| compound | symmetry | system | method | remark | result | experiment |
|---|---|---|---|---|---|---|
| Ca3Ga2Sn2GeO12 | I41/acd | (001) surface | r2SCAN meta-GGA | may be polar | surface energy 1.7 J/m^2 | - |
| beta-ruthenium tetraphosphide | - | - | Boltzmann equation in the hybrid HSE06 | - | relative coherence contribution to the lattice thermal conductivity at 300 K (BTE, HSE06) 0.36 %; κph anisotropy ratio (max/min, 300 K, HSE06-BTE) 1.11; phonon thermal conductivity κph in the direction where it is lowest, from the Boltzmann equation with HSE06 at 300 K 33.93 W/mK; mean relative phonon linewidth at 300 K (HSE06) 0.2 %; directionally averaged HSE06 κL at 300 K 36.3 W/mK | - |
| Cu2Zn3Sb4O16 | P1 | - | derived from AMSET without the carriers' screening of phonons (r2SCAN's bands fitted to HSE06's, with spin-orbit coupling), and from the phonons' Boltzmann equation (r2SCAN+U) | - | dimensionless figure of merit at 900 K, optimised over electron concentration, with the phonon thermal conductivity scaled from 300 K 0.0232 | - |
| NiMn2V3(AsO4)6 | R3 | - | r2SCAN+U | - | G 45 GPa; E 119 GPa | - |
| BiIn4Te3 | I4/mmm | - | r2SCAN+rVV10 | - | G 22 GPa; E 58 GPa | - |
| PbCr4S8 | F-43m | - | r2SCAN meta-GGA | - | average volume per atom 21 Å^3/atom | - |
| CuNiMnO4 | Imma | - | r2SCANh | - | calculated energy band gap 0.9 eV | - |
| In3Se2 | R-3m | - | r2SCAN+rVV10 | - | enthalpy of formation -0.4 eV per atom | - |
| NiAl2 | Fm-3m | - | r2SCAN meta-GGA | - | bulk modulus B0 123 GPa | - |
| double perovskite strontium aluminum tantalate | Fm-3m | - | HSE06 hybrid DFT | - | calculated energy band gap 5.3 eV | - |
| aluminum arsenide | - | - | HSEsol | - | high-frequency relative permittivity 8.20; lowest optical phonon frequency ω_opt(Γ) 366 cm-1; highest zone-centre vibrational frequency including the LO shift 407 cm-1 | electronic permittivity 8.16 (300 K) |
| AgAlTe2 | I-42d | - | r2SCAN+rVV10 | - | G 17 GPa; E 46 GPa | - |